We ran BEEF-vdW + harmonic transition-state theory on rescaled rev-vdW-DF2 geometries and vibrations on N diffusion toward the bulk at the Cu(100) surface (1.7 N atoms/nm², from the lowest-energy site within 2.15 Å below the surface to the lowest-energy site at a depth of 2.15–4.3 Å) and found that its log10 of the rate constant in s⁻¹ (200 °C) is 8.3, its log10 of the rate constant in s⁻¹ (300 °C) is 9.1 and its log10 of the rate constant in s⁻¹ (400 °C) is 9.7.

We ran r2SCAN-D4//PBE0-D3(BJ) on gaseous TaF (remark: spin-orbit coupling is treated only roughly; the program warned about an electronic state) and found that its energy of the quintet relative to the triplet is 7.7 kJ/mol and its energy of the broken-symmetry singlet relative to the triplet is -0.8 kJ/mol.

We ran ωB97M-V/C-PCM//B3LYP-D4 on the aqueous cleavage of the Si-O bond of Si(OH)2-O in the ring Si(OH)2O(SiH2O)3 (a cluster model of SiO2) by HF2⁻ (3 extra explicit H2O, [etchant] = 1 M, associative pathway) (remark: this method missed its lab check; the change with temperature is unreliable) and found that its log10 of the Eyring rate per bond in s⁻¹ (80 °C, 1 mol/L of etchant) is 4.7.

When a Ga vacancy near the interface of Al2O3 on GaN(0001) (6.1 Å into the GaN from interface 1, the Ga face, (0001), of GaN against Al2O3, at a site bonded to 4 N) is calculated with r²SCAN (remark: one site in one model; a metastable level in HSE06; the defect moves or rebonds away from this site; not converged with the cell's size; the same calculation in HSE06 missed its lab check), the transition level above valence band of GaN (+3/0) is 0.26 eV.

When Re on Si's site in alpha-quartz SiO2 in P3221 (in its lowest form at each charge) is calculated with DD-r2SCAN (remark: not checked against measurements), the transition level above valence band (+1/0) is 5.48 eV, the pressure coefficient of the transition level's height above the valence band (+1/0) is 48 meV/GPa and the pressure coefficient of the transition level's depth below the conduction band (+1/0) is 81 meV/GPa.

When SiMe3(OEt) adsorbed on Si0.5Ge0.5(100)-(2×1), with one H on each dimer atom (not dissociated, surface concentration 0.82E14 cm-2) is calculated with r2SCAN+rVV10 (remark: one random arrangement of the alloy), the deformation energy of the surface is 0.00 eV, the deformation energy of the adsorbate is 0.01 eV, the interaction energy of the deformed adsorbate and surface is -0.42 eV and the nonlocal dispersion term of the adsorption energy is -0.35 eV.

When the reaction HF(g) → HF(surface, split or whole) on hydroxylated MgO(111), with 13.1 bridging OH per nm², after adsorbing 2.2 HF per nm² (0.92 nm² cell) is calculated with RPBE//r2SCAN+rVV10 (remark: not checked against measurements; a rebuilt layer, which a real surface needn't reach), the mean reaction energy (from zero up to this coverage) is -1.29 eV and the mean reaction energy (from 1.1 per nm² up to this coverage) is -1.25 eV.

When the gas-phase dissociation CoH2⁻ → CoH + H⁻ is calculated with ωB97M-V//ωB97X-D3(BJ) (remark: not checked against measurements), the dissociation energy at 0 K is 3.05 eV.

We ran HSE06 ΔSCF on r2SCAN+rVV10 geometries on an N atom (in C9H17HfN2; bonded to 2 C and Hf, and to Hf of the surface; one of 2 alike) of the adsorbed product of the step O-H* + HfCp(NMe2)3 → O-Hf(C5H5)(NMe2)2* + HNMe2 on hydroxylated monoclinic HfO2(-111), with 2.3 terminal OH and 2.3 bridging OH per nm² (coverage 0.76 per nm²) (remark: its lab check passed, but had no case like this; the product may have lower forms) and found that its core-level N 1s binding energy (from the vacuum level of the adsorbate-free surface, calibrated to one measured line) is 403.16 eV.

When SiF2 adsorbed on Si-terminated tetragonal WSi2(112) is calculated with rev-vdW-DF2, the shortest bond from adsorbate Si to surface Si is 2.29 Å, the shortest bond from adsorbate Si to surface W is 2.51 Å and the F-Si bond length within the adsorbate is 1.61 Å.

We ran GGA-PBEsol on the band of the bend of CH bonded to C and Si (the lower in wavenumber of 2 such; one mode per cell) at the reacting site after the step C2H2(g) → C2H2* (at the two atoms of one dimer (bare Si and bare Si)) on otherwise H-covered 3C-SiC(001)-2×1 (A_cell = 1.5 nm²) (remark: not checked against measurements; the product may have lower forms) and found that its infrared intensity (per cell, field normal to the surface) is 0.0 km/mol.

When wz-GaN with a cation-site B concentration of 16.7% (σ = 0, monodomain, single SQS configuration, Ga40B8N48) is calculated with HSE06 (remark: the same calculation in r2SCAN+rVV10 missed its lab check), the piezoelectric constant d31 is -0.9 pm/V and the piezoelectric constant d15 is -1.9 pm/V.